According to transition-state theory on RPBE with r²SCAN+rVV10's prefactor, an individual Ru adatom on Cu(100) at +1.5% (tensile) in-plane biaxial strain (remark: not checked against measurements; the prefactor is assumed, and may be tenfold off) has a rate per path of exchange with a surface atom (25 °C) of 35000 s⁻¹, a rate per path of exchange with a surface atom (100 °C) of 1.5e+06 s⁻¹, a rate per path of exchange with a surface atom (250 °C) of 1e+08 s⁻¹ and a rate per path of exchange with a surface atom (400 °C) of 1.1e+09 s⁻¹.